Simulation summary

- Si: the Si(001) surface with 3 Al and 1 O added, structure 0a61dd: PBEsol ΔE vs. initial structure -0.38 eV
- HfO2: monoclinic HfO2 with 1 F, 3 O and 1 Si added, and 1 Hf removed, in charge state −1, structure 4cc782: PBEsol ΔE vs. initial structure 0.58 eV
- SiO2: α-quartz with 1 Al, 1 N and 1 H added, and 2 O and 1 Si removed, in charge state +2, structure 5cc724: r2SCAN ΔE vs. initial structure -1.75 eV